DFT results

| crystal | space group | case | functional | remark | result |
|---|---|---|---|---|---|
| Se2TeY2 | No. 71 | phosphorus at the tellurium position, 1 out of 7 | evGW0@r2SCAN | doubtful | calculated largest gap near E_F 1.399 eV |
| Au4InPd(100) slab | No. 12 | t_film = 17.4 Å | r2SCAN+SOC | - | calculated bandgap energy 0.0 eV |